Computed values

At the r2SCAN on HSE06 geometries level, Ti on Ga's site next to interstitial O in beta-Ga2O3 [C2/m] (charge 0, spin 1/2, on the Ga site with 6 O at a mean 2.00 Å, about C1 symmetry, nucleus: Ga with 4 O at 1.83 to 1.90 Å, 2.38 Å from the atom with the most spin) (remark: this charge is never the stable one; the isotropic part lacks core polarization; in a test radical the isotropic part was over 25% off the all-electron value) shows a ⁶⁹Ga isotropic hyperfine coupling of -34.1 MHz and a Ga-69 dipolar hyperfine constant A_dip (A∥ = A_iso + 2A_dip) of -0.82 MHz.